Calculated properties

## thortveitite-type In2Ge2O7 (C2/m), (110) surface, 15.9 Å film
PBE results
ionisation energy: 7.37 eV

## Bi3SbTe3Se3, two-dimensional structure
LDA results
ionisation energy: 5.44 eV